At the PET-OMAD-S (machine-learned potential) level, ZnLiPt2 [P4/mmm] shows a formation energy from the elements of -0.5 eV atom⁻¹.

At the RPBE level, Ti7ZrN4 [Amm2] shows a formation energy from the elements of -1.3 eV atom⁻¹.

At the PET-MAD-S 1.6 (machine-learned potential) level, Ag4CdSb2 [R-3m] shows a formation energy from the elements of 0.1 eV atom⁻¹.

At the r²SCAN level, MoZrTi2C4 [P2/m] shows a formation energy from the elements of -0.8 eV atom⁻¹.

At the LDA level, Zn2CdMgO4 [Cm] (remark: doubtful: it includes the strain energy of another functional's geometry) shows a formation energy from the elements of -1.8 eV atom⁻¹.

At the GGA-PBEsol level, AlSc3N4 [R-3m] shows a formation energy from the elements of -1.8 eV atom⁻¹.

According to PET-OMat-S (machine-learned potential), CoCu3 [P63/mmc] has a formation energy from the elements of 0.2 eV atom⁻¹.

According to LDA, Al2BiLaO6 [P4/nbm] has a formation energy from the elements of -3.0 eV atom⁻¹.

At the GGA-PBE level, Pb2STe [P4/mmm] (remark: doubtful: it includes the strain energy of another functional's geometry) shows a formation energy from the elements of -0.4 eV atom⁻¹.

At the MACE-MPA-0 (machine-learned potential) level, ScPb2TaS6 [Fm-3m] shows a formation energy from the elements of -0.8 eV atom⁻¹.

According to TPSS, VTaC2 [R-3m] (remark: doubtful: it includes the strain energy of another functional's geometry) has a formation energy from the elements of -0.6 eV atom⁻¹.

According to LDA, ScGe2SbSe5 [P3m1] (remark: doubtful: it includes the strain energy of another functional's geometry) has a formation energy from the elements of -0.6 eV atom⁻¹.

At the PET-OMat-S (machine-learned potential) level, MoWGeSi3 [Amm2] shows a formation energy from the elements of -0.3 eV atom⁻¹.

At the PBE+U level, MnYEu2 [Pnma] shows a formation energy from the elements of 0.3 eV atom⁻¹.

At the vdW-DF-C09 level, MgTa3 [Pm-3n] shows a formation energy from the elements of 0.4 eV atom⁻¹.

At the r²SCAN level, CdGeSTe [R3m] shows a formation energy from the elements of -0.3 eV atom⁻¹.